compound	symmetry	system	theory	remark	result
Mo(110) (clean surface)	-	benzaldehyde adsorbed, 1.12 nm² supercell	transition-state theory on r2SCAN+rVV10	-	Arrhenius activation energy of molecular desorption (250 °C) 4.74 eV; log10 of the prefactor of molecular desorption in s⁻¹ (250 °C) 19.7; log10 of the rate constant of molecular desorption in s⁻¹ (150 °C) -36.7; log10 of the rate constant of molecular desorption in s⁻¹ (250 °C) -25.9; log10 of the rate constant of molecular desorption in s⁻¹ (350 °C) -18.6; log10 of the rate constant of molecular desorption in s⁻¹ (450 °C) -13.3
bare tetragonal SrTiO3(001), TiO2-ended	-	surface Ti atom (bonded to 5 O; 0.1 Å below the surface's top heavy atom; one of 8 alike)	PBEsol ΔSCF on r2SCAN+rVV10 geometries	its lab check passed, but had no case like this; the real surface's full reconstruction is left out; its calibration, in a metal, may not carry over; less sure for a transition metal in a compound	core-level Ti 2p3/2 binding energy (from the vacuum level, calibrated to one measured line) 461.52 eV
gas-phase ion-pair formation e⁻ + GeCl2(OEt) → GeCl(OEt)⁺ + Cl⁻ + e⁻	-	-	B2GP-PLYP-D3(BJ)//ωB97X-D3(BJ)	not checked against measurements	thermochemical threshold energy at 0 K 7.78 eV
a-SiO$_2$ (4.1 OH/nm²)	-	reaction Ru(acac)2(CO)2 → Ru(acac)2(CO)* + CO (Ru(acac)2(CO)2 = bis(acetylacetonato)dicarbonylruthenium) at a full inhibitor layer of acetic acid (bound by AcOH + OH* → C2H3O2* + H2O; 3.4 per nm²), 10 Pa gas pressure, 1.45 nm² cell	transition-state theory on optB88-vdW//r2SCAN+rVV10	not checked against measurements; an unconfirmed saddle; one patch of a glass that a learned potential made; the slab has a lower form; with estimated vibrations	log10 of the reverse rate constant in s⁻¹ (250 °C) 11.7; log10 of the reaction probability per collision (250 °C) -15.6
freestanding InSe monolayer with one Se vacancy	-	-	r2SCAN+rVV10	such values missed their lab check	transition level above valence band (+2/+1) -0.30 eV; transition level below conduction band (+2/+1) 2.37 eV; transition level relative to the vacuum level (+2/+1) -6.57 eV; transition level above valence band (+1/0) 0.10 eV; transition level below conduction band (+1/0) 1.97 eV; transition level relative to the vacuum level (+1/0) -6.17 eV
cyclo[C(CCH$_3$)CHCH(O)CHCH]* → cyclo[C(CCH$_2$)CHCH(O)CHCH]* + H* on Ru(10$\bar{1}$1)	-	-	r2SCAN+rVV10//rev-vdW-DF2	not checked against measurements	reaction energy (each species adsorbed separately) -0.47 eV
monoclinic HfO2	P21/c	Fe on Hf's site, charge -2, spin 2, about C1 symmetry, nucleus: O with 3 Hf at 2.09 to 2.15 Å, 2.45 Å from the atom with the most spin	r2SCAN on HSE06 geometries	-	quadrupole coupling eQVzz/h of ¹⁷O 1.35 MHz; net spin on the atom (in its Voronoi cell) 0.027 electrons
amorphous oxide with a metal composition of In:Ga:Zn = 2:1:2	-	In atom (bonded to 5 O at 2.05 to 2.17 Å), defect-free quenched configuration #3	LAK on r2SCAN geometries	such values missed their lab check, which had only other elements; a learned potential made the glass; the sign means little, as η is near 1	quadrupole coupling C_Q of ¹¹⁵In -124 MHz
the reaction SiCl2I* → SiCl2* + I* on Si-terminated C49-TiSi2(021) (axes a < c < b)	-	-	RPBE//rev-vdW-DF2	the surface itself rearranges; a bond is so stretched that an adsorbate may be little more than its pieces	activation barrier from the adsorbed reactant 0.13 eV
Cl on O's site in a stack of orthorhombic Hf0.5Zr0.5O2 between TiN(111) electrodes with 5.6 more O per nm²	-	1.6 Å from the electrode's outer plane at interface 2, at a site bonded to 3 Ti + 1 Zr, 6.3×10¹³ per cm²	DFT-PBEsol	one site in one model; not checked against measurements	formation energy at the electrode's Fermi level (against Cl2 molecules and O2 molecules) 3.80 eV
incorporated water (one molecule, as H2O or two hydroxyls) in amorphous In-Ga-Zn-O with [In]:[Ga]:[Zn] = 1:2:1	-	at a site beside a void where it rests at charge 0 as two hydroxyls, with O bonded to Ga at 2.06 Å, In at 2.19 Å, In at 2.39 Å, and O bonded to Ga at 1.90 Å, Zn at 2.20 Å, Zn at 2.32 Å	HISS	a learned potential made the glass; not checked against measurements, and a related check on crystals missed; one site in one model; includes a lasting rearrangement of the glass	energy as two hydroxyls less that as the whole molecule -0.85 eV
Al$_3$Y	#194	yttrium interstitial	DFT-r2SCAN	not checked against measurements; a lower path may exist	migration volume (along c) -0.4 Å³; Vineyard attempt frequency (along c) 29 THz; magnitude of the saddle's imaginary frequency (along c) 1.3 THz
NbAs	I41md	free-standing 0.59 nm thick (001) film, 4 atomic layers, unlike faces with the top one Nb-terminated, with 8.3 O atoms/nm² adsorbed in an ordered layer on the top face	DFT-r2SCAN	not checked against measurements; for the clean film: magnetic here, unlike the bulk, perhaps spuriously	adsorption energy per O atom (against ½ O2, negative if bound, without zero-point energy) -4.17 eV
bare cubic TaN(100), distorted	-	reaction MoF6 → MoF5* + F*, 1.54 nm² supercell	r2SCAN+rVV10	not checked against measurements; its electronic state is in doubt; the ideal slab's distortion is peculiar to this cell	reaction energy (from the separated reactants to the adsorbed products) -8.44 eV
the gas-phase dissociative ionization e⁻ + BeBr2 → BeBr⁺ + Br + 2 e⁻	-	-	PBE0-D3(BJ)//ωB97X-D3(BJ)	not checked against measurements	thermochemical threshold energy at 0 K 13.35 eV
3C-SiC	#216	substitutional gallium on the silicon site	DFT-r2SCAN	-	distance from the Ga atom to its nearest neighbour, C (charge -1) 1.99 Å; displacement of the Ga atom from the lattice site (charge -1) 0.00 Å